First-principles data

[GGA-PBE] KFe2As2 in I4/mmm, (101) surface, 3.6 Å film: surface energy γ = 0.79 J/m²
[MACE-MPA-0 (machine-learned potential)] Ru3Pt in Imm2, (100) facet, film thickness 5.4 Å: surface energy γ = 2.74 J/m²
[EAM (force field)] η2-AlCu, (100) facet, film thickness 13.7 Å: surface energy γ = 1.19 J/m²
[GGA-PBE] anti-rutile dititanium nitride, (100) facet, film thickness 9.9 Å: surface energy γ = 2.76 J/m²
[GGA-PBEsol] SrFe2O3 in Cmmm, (100) facet, film thickness 5.8 Å: surface energy γ = 0.92 J/m²
[GGA-PBE] Cd4HgS5 in R3m, (11-20) facet, film thickness 8.4 Å: surface energy γ = 0.30 J/m²
[LAK] InAlN2 in Pna21, (100) facet, film thickness 14.4 Å (remark: doubtful: it includes the strain energy of another functional's geometry): surface energy γ = 1.78 J/m²
[MACE-MPA-0 (machine-learned potential)] HfCoNiSi2 in I-4m2, (100) facet, film thickness 3.7 Å: surface energy γ = 2.16 J/m²
[GGA-PBEsol] W2Ag in Fmmm, (001) facet, film thickness 13.9 Å: surface energy γ = 4.06 J/m²
[PBEsol+D3] GeSiO4 in Cmmm, (100) facet, film thickness 15.2 Å (remark: doubtful: it includes the strain energy of another functional's geometry): surface energy γ = 1.61 J/m²
[PET-OMat-S (machine-learned potential)] HfTiSi4 in Amm2, (010) surface, 5.4 Å film: surface energy γ = 1.91 J/m²
[WC] C14 SrMg2 in P63/mmc, (10-10) facet, film thickness 11.1 Å (remark: doubtful: it includes the strain energy of another functional's geometry): surface energy γ = 0.61 J/m²
[PBE+D3] β-gallium(III) oxide in C2/m, (100) facet, film thickness 6.0 Å (remark: doubtful: it includes the strain energy of another functional's geometry): surface energy γ = 0.75 J/m²
[GGA-PBE] zirconium dioxide (ZrO2) in P42/nmc, (100) facet, film thickness 10.8 Å (remark: doubtful: it includes the strain energy of another functional's geometry): surface energy γ = 1.02 J/m² [experimental value: ZrO2 (tetragonal, P42/nmc): mean surface energy = 0.9 J/m² (powder, nanostructure, surface enthalpy, nanocrystalline, area from XRD crystallite size, oxide melt solution calorimetry)]
[PBE+D3(BJ)] rhombohedral aluminum carbide in R-3m, (11-20) facet, film thickness 6.6 Å (remark: doubtful: it includes the strain energy of another functional's geometry): surface energy γ = 2.27 J/m²
[r²SCAN] Al5InAs6 in Cm, (010) facet, film thickness 6.1 Å (remark: doubtful: it includes the strain energy of another functional's geometry): surface energy γ = 0.89 J/m²